## N on O's site in amorphous InGaZnO4 of low density (5.24 g/cm³), at an O site originally bonded to Ga at 1.80 Å, Ga at 1.87 Å, Zn at 1.95 Å
HSE06 results
remark: a learned potential made the glass; not checked against measurements, and a related check on crystals missed; the RPA puts such levels lower in energy; one site in one model
(−/+) defect level below the bottom of the conduction band: 0.99 eV

## WF₆ on alpha-cristobalite SiO₂(101) bearing 4.9 surface Si-CH₃ groups per nm², coverage 0.61 × 10¹⁴ cm⁻², molecular state
r2SCAN+rVV10 results
remark: at best metastable, as a reacted form is lower in r2SCAN+rVV10
q_ads (Bader, net): -0.03 e
change in vacuum level on adsorption: 0.05 eV

## the gas-phase ion-pair formation e⁻ + GeCl3(OPh) → GeCl3⁻ + OPh⁺ + e⁻
r2SCAN-D4//ωB97X-D3(BJ) results
remark: not checked against measurements
thermodynamic energy threshold E_thr at 0 K: 7.63 eV

## pair of neutral Al and K atoms in vacuum, lowest unrestricted SCF solution located
scalar-relativistic LDA results
remark: unlike r2SCAN's
number of spin-up minus spin-down electrons with the atoms 0.15 Å apart: 0.00
number of spin-up minus spin-down electrons with the atoms 0.5 Å apart: 2
number of spin-up minus spin-down electrons with the atoms 0.6 Å apart: 2
number of spin-up minus spin-down electrons with the atoms 0.7 Å apart: 2
number of spin-up minus spin-down electrons with the atoms 0.8 Å apart: 2

## aqueous cleavage of the Si-F bond of Si(OSiH3)2(OH)-F (a cluster model of fluorinated SiO2) by water, microsolvated by 3 additional waters, in pure water, associative channel
LC-ωPBE-D3(BJ)/SMD//B3LYP-D4 results
remark: this method missed its lab check; the change with temperature is unreliable
log10 k (Eyring, per bond, k in s⁻¹, 80 °C, pure water): 2.1
log10 k (Eyring, per bond, k in s⁻¹, 160 °C, pure water): 2.3

## adsorbed Cl atom on suspended single-layer penta-PdSe₂
HSE06 results
remark: such values missed their lab check
(0/+) defect level above the top of the valence band: 0.32 eV
(0/+) defect level below the bottom of the conduction band: 1.89 eV
CTL (+1/0) w.r.t. vacuum: -5.65 eV
(−/0) defect level above the top of the valence band: 1.32 eV
(−/0) defect level below the bottom of the conduction band: 0.90 eV
CTL (0/-1) w.r.t. vacuum: -4.66 eV

## pristine Rh(111), surface Rh atom (bonded to 9 Rh, and to I of the adsorbate; level with the adsorbate-free surface's top heavy atom; one of 6 alike) beside reacted SiH2I2 (split into SiH (on Rh), H (on Rh) and 2 × I (on Rh)), coverage 1.01 × 10¹⁴ cm⁻²
r2SCAN ΔSCF on r2SCAN+rVV10 geometries results
remark: its lab check passed, but had no case like this; other products may be lower
binding energy Eb of the rhodium 3d5/2 level with respect to the Fermi energy after calibration to one experimental line: 306.93 eV
Rh 3d5/2 relative binding energy (substrate line set to zero): -0.29 eV
Rh 3d5/2 BE shift from the substrate line (initial-state part only): -0.39 eV
final-state term of ΔEB(Rh 3d5/2) relative to the substrate peak: 0.10 eV

## bare Ru(0001), reaction Ru(chd)(CO)3 → Ru(chd)(CO)3* (between the inhibitors; Ru(chd)(CO)3 = tricarbonyl(1,3-cyclohexadiene)ruthenium) at a full inhibitor layer of trimethoxy(propyl)silane (bound by Si(nPr)(OMe)3 → SiC6H15O3* + ½ H2; 1.9 per nm²), 1.57 nm² cell
rev-vdW-DF2//r2SCAN+rVV10 results
remark: not checked against measurements; the inhibitors move aside, over an unknown barrier; the top may be a constrained point on the way into the layer
ΔE‡ relative to the separated reactants: 0.93 eV
Ea from the adsorbed state: 1.51 eV